ordered Cd₀.₂Hg₀.₈S₀.₂Se₀.₈ (Imm2), neutral S self-interstitial (Sᵢ), 30-atom cell by SCAN0 -> calculated width of the largest electronic gap close to E_F 1.153 eV, calculated E_LUMO − E_HOMO 1.153 eV
ReFeP, slab model of the (010) surface, about 8 Å thick by PBEsol -> cell parameter a 5.695 angstrom, unit cell dimension b 6.514 angstrom, mean nearest-neighbour (NN) spacing 2.236 angstrom, vertical distance between the top and bottom atoms 5.782 angstrom
KAu₃Sn₃(010) surface (Pmmn), 11.5 Å film by r²SCAN -> calculated band-gap energy 0.00 eV
MgGa2HfO6 (R3), neutral Mg-on-Ga antisite (site 1 of 2), 40-atom cell by PBEsol -> calculated width of the largest electronic gap close to E_F 3.798 eV, calculated E_LUMO − E_HOMO 0.000 eV
Ti₂Ir₃Sn₂(11-20) surface (R3m), 4.4 Å film by BEEF-vdW -> vacuum work function 4.31 eV
ScFe₂CP (Cmcm), neutral vacancy on the Fe sublattice (V(Fe)), 30-atom cell by HSE06 -> density of electronic states g(E) within roughly 0.4 eV on either side of the Fermi level 0.291 states/eV per atom
BaScSn(100) surface (P4/nmm), 7.4 Å film by HSE06 (remark: doubtful: it includes the strain energy of another functional's geometry) -> surface energy 0.79 J/m²
RhPdZnGa (F-43m) by PET-MAD-S 1.6 (machine-learned potential) -> isotropic aggregate V_P 4.759 km/s, transverse acoustic velocity v_T in polycrystalline form 2.227 km/s, θ_D from elastic constants 312.0 K
MgCdZnO3 (P2/m), Ga substituting for Zn (site 2 of 2), 12.5% Ga by HSE06 -> calculated width of the largest electronic gap close to E_F 1.839 eV, calculated E_LUMO − E_HOMO 0.000 eV
Au₂In₂BiSb (P-4m2), neutral vacancy on the In sublattice (V(In)) (site 2 of 2), 24-atom cell, from the pure elements by PET-MAD-S 1.6 (machine-learned potential) -> defect formation enthalpy ΔH_f 0.86 eV
Fr3OI (P63/mmc), (10-10) surface, 21.1 Å film by PET-MAD-S 1.6 (machine-learned potential) -> surface energy 0.08 J/m²
GaAlNP (Pmn2₁), neutral N self-interstitial (Nᵢ), 32-atom cell, from the pure elements by MS-B86bl (remark: doubtful: it includes the strain energy of another functional's geometry) -> defect formation enthalpy ΔH_f 1.16 eV